Computed values

Calculations on an unsupported (112) thin film of I41/amd anatase TiO2 with a thickness of 6 metal-atom layers (double-sided NH3 adsorption, 1 per side per 29 Å² cell) with r²SCAN+rVV10 (remark: not checked against measurements; these methods wrongly put other TiO2 phases below rutile) yield an energy with respect to bulk rutile (P42/mnm) and gas-phase NH3 at 0 K of 114.2 meV per cation and an E_rel of the parent bulk (ref. bulk rutile, P42/mnm) of -4.3 meV per cation.